DFT results

Compound  Symmetry  System  Theory  Remark  Result
AgPt  P-3m1, #164  lattice parameters set to AgAl values  rSCAN  doubtful  average Fermi velocity 4.234 10⁵ m/s
T2-MgAl2C2  P-3m1  at 2 GPa  GW (G0W0 from LDA)  -  theoretical lowest direct band-gap energy E_dir 3.863 eV